Compound; Space group; System; Theory; HSE06 refractive index at 1550 nm; Birefringence Δn (λ = 1550 nm, HSE06 bands)
ZrHf2Se6; P-3m1; wavelength: 1550; HSE; 3.05; 0.506